With DFT (PBEsol), we obtain for Ga4 Mn1 (Im-3m) a magnetic moment of 0.00 μB/atom.
With DFT (PBEsol), we obtain for ordered CoGe₀.₅Si₀.₅ (P2₁/m) a magnetic moment of 0.10 μB/atom.